{"compound": "Cd3 Hg2 O6 Zn1", "space_group": "C2/m", "method": "GGA-PBEsol", "remark": "doubtful: the cell and its end members may not have kept one structure", "enthalpy of mixing ΔH_mix from the R-3m end members CdHgO2 and CdZnO2 [meV atom⁻¹]": 54.97}